Simulation summary

formula	space group	theory	remark	result
cubic Sr₄Al₆O₁₂Se	#217	r2SCAN+rVV10	-	net magnetic moment μ 0.00 μB/atom
Hf8C2N3	C2/m	r2SCAN	-	atomic volume 14.6 Å3/atom
triclinic MoSb₁₄O₂₄	#1	a calculation of effective masses (r2SCAN on HSE06's structure, without spin-orbit coupling)	or more	hole effective mass in the heaviest direction 50 mₑ
In3Te2Se2	R-3m	r2SCAN+rVV10	-	shear modulus μ 16 GPa; Young's modulus (Y) 43 GPa